At the HSE06 level, Sr2FeTaO6 [Fm-3m] (remark: not the ground state) shows a maximum phonon frequency at Γ (simulation cell) of 878.6 cm⁻¹ and a maximum local spin moment of 4.192 μ_B.
According to HSE06, InGa₃PSb₃ [P3m1] has a lowest zone-center optical phonon frequency (negative if imaginary) of 33.97 cm⁻¹.
At the TM level, Ge₂Sn [Imm2] shows an electronic density of states near the Fermi level (within about 0.2 eV) of 0.027 states/eV per atom.
At the r2SCAN level, Pd3AgCu2 [P-3m1] shows an electronic density of states near the Fermi level (within about 0.2 eV) of 0.440 states/eV per atom, a direction-averaged Drude plasma frequency of 6.424 eV, an intraband plasma frequency ω_p (E ∥ ab) of 6.731 eV, a Drude ħω_p (c-axis component) of 5.761 eV, a ρ × λ (directional average) of 8.918 10⁻¹⁶ Ω m² and a ρ_0λ within the basal plane of 7.626 10⁻¹⁶ Ω m².
At the HISS level, Cs₄RbCuO₂Te [P4/mmm] (+1.12% shear strain between [110] and [001]) (remark: without LO-TO splitting) shows an ω_max(Γ) of 622 cm⁻¹.
At the HSE06 level, RuNiCu intermetallic [P4mm] (remark: doubtful: it relaxed to a cell whose proportions differ from the given one's by over 8%) shows a heat of formation of 0.18 eV atom⁻¹.
At the PBEsol level, cesium barium zinc selenide (Cs₂BaZn₂Se₄) [C2/m] shows an average electronic part of the relative permittivity of 5.168 and a polarization-averaged long-wavelength refractive index of 2.273.
At the PBEsol level, Al5As2Sb3 [Imm2] (remark: doubtful) shows an average electronic part of the relative permittivity of 11.31 and a polarization-averaged long-wavelength refractive index of 3.363.
At the vdW-DF3-opt2 level, RbKCa2Sb2 [P4mm] shows a calculated minimum direct band gap of 1.574 eV.
At the r2SCAN level, K₂MgGeS₄ [I4̄2m] (remark: doubtful) shows a directionally averaged hole effective mass (harmonic mean) of 1.496 m₀.
According to HSE06, γ-magnesium orthogermanate (+2% biaxial strain in the (001) plane) has a calculated minimum direct band gap of 5.030 eV. Experimentally, Mg2GeO4 (spinel, Fd-3m) has an optical gap of 5.1 eV (film, spectroscopic ellipsometry).
According to PET-OMat-S (machine-learned potential), Hf₂RuRh intermetallic [P4/mmm] (remark: without LO-TO splitting) has an ω_max(Γ) of 186 cm⁻¹.